Computed values

crystal, symmetry, functional, result
YMg3Pd2, #191, r2SCAN meta-GGA, C_abs/V of a small sphere in water (400–700 nm) 31 μm²/μm³; C_abs/V of a small sphere in water (700–1350 nm) 3.7 μm²/μm³
KAg2RhCl6, #148, r2SCAN+rVV10 shifted to the HSE06 gap, "direct optical absorption onset E_onset at 1 μm⁻¹ 3.24 eV; computed onset energy in excess of the band gap E_g 0.09 eV; direct optical absorption onset E_onset at 10 μm⁻¹ 3.47 eV; direct contribution to the absorption coefficient at 589 nm 0.00 per μm; ideal solar cell efficiency η (thickness L = 0.5 μm, direct absorption) 2.5 %"
MgPd9Sb2, #123, r2SCAN meta-GGA, "ω_p 2.30 eV; rms electron group velocity at E_F 3.89 ×10⁵ m/s; figure of merit ρ_0λ 40.1 ×10⁻¹⁶ Ω m²; ħω_p,min 2.26 eV; largest principal plasma frequency 2.33 eV; ρ_0λ along the best axis 38.5 ×10⁻¹⁶ Ω m²"
Ni2Te3O8, C2/c, HSE06 hybrid DFT, computed band gap 4.37 eV
LaAg3F12, R-3c, r2SCAN meta-GGA, principal EFG component V_zz at the Ag site -19.5 ×10²¹ V/m²; EFG asymmetry parameter η at the Ag site 0.13; principal EFG component V_zz at the La site 14.1 ×10²¹ V/m²; EFG asymmetry parameter η at the La site 0.00; magnitude of e²qQ/h at the La site 70.1 MHz; frequency of the uppermost La NQR line 15.0 MHz
Sr2AgCl6, #14, HSE06 hybrid DFT, computed minimum direct band gap 1.64 eV
Ca3YRhO6, R-3c, HSE06 hybrid DFT, computed minimum direct band gap 4.19 eV; computed E_g^SOC 4.13 eV
Ba6AuAs2, C2/m, r2SCAN+rVV10, net magnetic moment μ 0.00 μB per atom
Sc5Ga2Bi2, #64, r2SCAN meta-GGA, electronic density of states N(E_F) with SO coupling 0.36 per eV per atom
HfIrAl, Cmcm, r2SCAN meta-GGA, free-carrier plasma energy without interband screening 4.23 eV; lowest unscreened intraband plasma energy over electric-field directions 3.92 eV; energy of the lowest-lying plasmon 19.03 eV; solar absorptance of an opaque sample 47 %; visible light transmittance of a 10 nm film 31 %; width of the energy range where the principal components of Re ε differ in sign 0.00 eV
ZrFeAl2, #11, r2SCAN meta-GGA, NN Fe–Al separation 2.48 Å; NN Zr–Fe separation 2.71 Å
MgNi4Cu, F-43m, r2SCAN meta-GGA, magnetic moment on the nickel atom 0.44 Bohr magnetons